Computed values

r2SCAN+U run on monoclinic CoF₆Ni (space group P2₁/c, monoclinic) finished: formation enthalpy = -1.97 eV per atom
r2SCAN+rVV10 run on Sr(ClO2)2 (space group Ccce) finished: formation enthalpy = -1.02 eV per atom
r2SCAN run on monoclinic KNO₃Si₂ (space group P2₁, monoclinic) finished: formation enthalpy = -2.42 eV per atom
r2SCAN run on MnFe2TeSe3 (space group P1) finished: formation enthalpy = -0.41 eV per atom